DFT-LDA run on Ir3 Rh1 Ta2 Ti2 [Fmmm, no. 69], fixed Ta2Mn2Ir3Rh cell finished: DOS within ~0.2 eV of E_F = 0.945 states/eV per atom